α-Al2O3 [R-3c], H_{i}-Zr_{Al} pair, in the q = 0 charge state | DFT-r2SCAN (remark: such values missed their lab check, which had only other elements) | initial-state Al 2p binding-energy shift from the perfect crystal (one atom 2.7 Å from the defect's centre): 0.25 eV | initial-state Al 2p binding-energy shift from the perfect crystal (one atom 2.9 Å from the defect's centre): 0.07 eV | initial-state Al 2p binding-energy shift from the perfect crystal (mean over 3 atoms 3.0 Å from the defect's centre): 0.08 eV | initial-state Al 2p binding-energy shift from the perfect crystal (one atom 3.7 Å from the defect's centre): 0.14 eV
wurtzite AlN [P63mc], O_{i} center, in the q = 0 charge state | DFT-r2SCAN (remark: such values missed their lab check, which had only other elements) | initial-state Al 2p binding-energy shift from the perfect crystal (one atom 4.0 Å from the defect's centre): -0.19 eV